Calculated properties

Q: What does GGA-PBE give for niobium(IV) oxide (space group P4<sub>2</sub>/mnm, #136) (on the lattice of VO2)?
A: The density of states within about 0.2 eV of the Fermi level is 0.505 states/eV per atom.

Task: estimate the PBE+D3(BJ) result for MoVS<sub>2</sub>Se<sub>2</sub> (space group P3m1, #156) (+1.5% biaxial strain in the (0001) plane) (remark: doubtful: the average over energy may be far from the value at the Fermi level itself, and can even change the other way).
Answer: density of states within about 0.2 eV of the Fermi level 0.292 states/eV per atom and spin polarisation near the Fermi level -48.61 %